First-principles data

monoclinic SrMgCdInSn [C2]
functional: r²SCAN
density of states within about 0.4 eV of the Fermi level: 0.236 states/eV per atom
highest zone-centre vibration of the computed cell: 220.4 cm⁻¹
energy of mixing from SrMg2InSn and SrCd2InSn in the I4mm structure: -11.10 meV/atom

RbNaZn2P2 [P-3m1]
functional: GGA-PBEsol
hole mass (harmonic mean over directions): 0.193 m_e
shear modulus (Hill average): 29.35 GPa
Young's modulus (Hill average): 71.60 GPa
elastic constant C11: 132.4 GPa
elastic constant C12: 38.78 GPa

orthorhombic MgCd2ZnO4 [Imma]
functional: MACE-MPA-0 (machine-learned potential)
remark: without LO-TO splitting
highest zone-center phonon frequency: 473 cm⁻¹

trigonal C4Nb7Mo [P3m1]
functional: GGA-PBEsol
volume: 13.6 Å³ per atom

Rb3YBr6 [R-3]
functional: GGA-PBEsol
mean electron effective mass: 0.48 electron masses

tetragonal InAl2P3 [I-4m2], uniaxially strained by +2% along [001]
functional: GGA-PBEsol
lowest optical phonon at the zone centre (negative if imaginary): 85.43 cm⁻¹
mean lattice thermal conductivity at 300 K: 28.78 W/(m K)
lattice thermal conductivity across the c axis at 300 K: 33.34 W/(m K)
mean lattice thermal conductivity at 300 K with a single isotope of each element: 28.84 W/(m K)

hexagonal diindium trioxide (In2O3) [P6_3/mmc], 4 GPa
functional: BLYP
computed smallest direct gap: 0.651 eV
experimental value: In2O3 (Ia-3) at ambient pressure: band gap 2.6 eV

monoclinic Te3SeO8 [Pm]
functional: HSE06+D3(BJ)
formation energy: -0.87 eV per atom